Simulation summary

When Ba₂SnRuO₆ [#225] is calculated with r²SCAN, the density of states within about 0.2 eV of the Fermi energy is 0.474 states/eV per atom, the spin polarization around the Fermi energy is -91.75 % and the largest single-site spin moment (m_max) is 1.511 μB. We ran LDA (VWN) on ordered Zr₀.₂₅Ti₀.₇₅N [#221] (-1% uniaxial strain along [001]) and found that its density of states within about 0.2 eV of the Fermi energy is 0.412 states/eV per atom. When a two-dimensional crystal of LaZrBr₂ is calculated with LDA, the density of states within about 0.2 eV of the Fermi energy is 1.196 states/eV per atom. We ran PBE on CoPt₂Si₆ [#71] (on the lattice of CoNi2Si6) and found that its density of states within about 0.2 eV of the Fermi energy is 0.140 states/eV per atom. We ran r²SCAN on Ag5AsBr2 [R-3m] (at 1.5 GPa) and found that its density of states within about 0.2 eV of the Fermi energy is 0.181 states/eV per atom. We ran r²SCAN on HfSi₂ (hafnium disilicide) [#70] (on the lattice of TiSi2) and found that its density of states within about 0.2 eV of the Fermi energy is 0.260 states/eV per atom. When NbWS₂Se₂ [#187] is calculated with LDA (VWN), the density of states within about 0.2 eV of the Fermi energy is 0.491 states/eV per atom. We ran LDA on HfWSi₄ [#22] and found that its density of states within about 0.2 eV of the Fermi energy is 0.288 states/eV per atom. We ran PBE on HgNb₂ [#194] and found that its density of states within about 0.2 eV of the Fermi energy is 0.597 states/eV per atom. We ran PBEsol+D3(BJ)-ATM on Sr₂RuNbO₆ [#87] (+0.75% biaxial strain in the (001) plane) and found that its density of states within about 0.2 eV of the Fermi energy is 0.333 states/eV per atom, its spin polarization around the Fermi energy is -69.80 %, its largest single-site spin moment (m_max) is 0.565 μB, its energy relative to the unstrained structure is 1.626 meV per atom and its average in-plane normal stress (+ tensile, − compressive) is 2.723 GPa. When MoReS₂Se₂ [#8] (+1.6% biaxial strain in the (100) plane, other dimensions held) is calculated with PBE+D3(BJ), the density of states within about 0.2 eV of the Fermi energy is 0.470 states/eV per atom, the energy relative to the unstrained structure is 5.415 meV per atom and the average in-plane normal stress (+ tensile, − compressive) is 2.873 GPa. When PtNi₃Si₄ [#6] is calculated with AM05, the density of states within about 0.2 eV of the Fermi energy is 0.263 states/eV per atom. When Ti3CoPd2Ge3 [Amm2] (-0.5% uniaxial strain along [100]) is calculated with PBE, the density of states within about 0.2 eV of the Fermi energy is 0.768 states/eV per atom, the energy relative to the unstrained structure is 0.053 meV per atom and the applied uniaxial stress (σ > 0 for tension) is -0.524 GPa. When MnFe2 [Fmmm] (+1.5% shear strain between [001] and [100]) is calculated with PBE, the density of states within about 0.2 eV of the Fermi energy is 1.165 states/eV per atom, the Fermi velocity averaged over the Fermi surface is 2.972 10⁵ m/s, the spin polarization around the Fermi energy is 48.49 %, the largest single-site spin moment (m_max) is 2.147 μB, the energy relative to the unstrained structure is 1.119 meV per atom and the tangential stress is 2.100 GPa. When PtCoNi2Si4 [Pm] (on the lattice of PtPdNi2Si4) is calculated with PBE, the density of states within about 0.2 eV of the Fermi energy is 0.301 states/eV per atom. When Y₂V₂AlSb [#38] is calculated with RPBE (remark: not the ground state), the density of states within about 0.2 eV of the Fermi energy is 0.837 states/eV per atom, the spin polarization around the Fermi energy is -2.95 % and the largest single-site spin moment (m_max) is 1.799 μB. We ran r²SCAN on NaLaRu₂O₆ [#44] and found that its density of states within about 0.2 eV of the Fermi energy is 0.290 states/eV per atom, its spin polarization around the Fermi energy is -99.13 % and its largest single-site spin moment (m_max) is 1.431 μB. When ordered Zr₀.₅Ti₀.₅NiSi₂ [#6] (+1.5% biaxial strain in the (010) plane) is calculated with PBEsol, the density of states within about 0.2 eV of the Fermi energy is 0.336 states/eV per atom. We ran r²SCAN on hcp iridium (-2% biaxial strain in the (0001) plane) and found that its density of states within about 0.2 eV of the Fermi energy is 1.090 states/eV per atom, its energy relative to the unstrained structure is 24.96 meV per atom and its average in-plane normal stress (+ tensile, − compressive) is -14.32 GPa. We ran rev-vdW-DF2 on 1T-tantalum(IV) selenide [#164] (at 2 GPa) and found that its density of states within about 0.2 eV of the Fermi energy is 0.492 states/eV per atom and its Fermi velocity averaged over the Fermi surface is 5.582 10⁵ m/s. We ran optB88-vdW on ordered InP₀.₅Sb₀.₅ [#160] (at 8 GPa) (remark: doubtful) and found that its density of states within about 0.2 eV of the Fermi energy is 0.045 states/eV per atom. When MoN (molybdenum mononitride) [#194] is calculated with r²SCAN, the density of states within about 0.2 eV of the Fermi energy is 0.354 states/eV per atom. We ran PBEsol on NaLiPd6 [C2/m] (-1% biaxial strain in the (001) plane) and found that its density of states within about 0.2 eV of the Fermi energy is 1.183 states/eV per atom, its energy relative to the unstrained structure is 1.579 meV per atom and its average in-plane normal stress (+ tensile, − compressive) is -1.603 GPa. When Pb₂FeTaO₆ (lead ferrotantalate) [#123] is calculated with PBEsol (remark: not the ground state), the density of states within about 0.2 eV of the Fermi energy is 0.307 states/eV per atom, the spin polarization around the Fermi energy is -49.26 %, the arithmetic mean of the Voigt and Reuss shear moduli is 76.09 GPa, the Hill-averaged Young's modulus is 193.0 GPa, the elastic stiffness coefficient c11 is 321.6 GPa and the elastic stiffness coefficient c12 is 97.02 GPa.